DFT results

La3Ni2B2N3 (I4/mmm), compare: mixture by BEEF-vdW against the same mixture relaxed again -> energy in BEEF-vdW above the mixture of its competing phases 10 meV per atom
Pd7Au5 (C2/m), compare: mixture by BEEF-vdW against the same mixture relaxed again -> energy in BEEF-vdW above the mixture of its competing phases 30 meV per atom